Simulation summary

CuMo in Pmmn by r²SCAN -> density 9.551 g/cm³, average nearest-neighbor distance ⟨dNN⟩ 2.563 Å, lattice parameter a 3.167 Å, lattice parameter b 3.172 Å, c-axis lattice parameter 5.520 Å, Mo-site bond length averaged over the 12 nearest neighbours 2.762 Å
AlGa5InAs7 in R3m by r²SCAN -> density 5.111 g/cm³, average nearest-neighbor distance ⟨dNN⟩ 2.463 Å, lattice parameter a 4.051 Å, c-axis lattice parameter 69.62 Å, As-site bond length averaged over the 4 nearest neighbours 2.483 Å
InPdSr in C2/m by r²SCAN -> density 6.629 g/cm³, average nearest-neighbor distance ⟨dNN⟩ 2.913 Å, lattice parameter a 11.07 Å, lattice parameter b 4.558 Å, c-axis lattice parameter 7.640 Å, interaxial angle β in the conventional cell 126.6 deg
AuAs in Imma by PBEsol -> density 11.44 g/cm³, average nearest-neighbor distance ⟨dNN⟩ 2.521 Å, lattice parameter a 3.634 Å, lattice parameter b 10.26 Å, As-site bond length averaged over the 4 nearest neighbours 2.521 Å